Crystal; Symmetry; Method; Spin Hall conductivity (r2SCAN) [ħ/e S/cm]; r2SCAN spin Hall conductivity with spin polarization parallel to the spin current [ħ/e S/cm]
hexagonal BaBiSb; P-6m2; r2SCAN, intrinsic part, bands filled at 300 K; 137; 348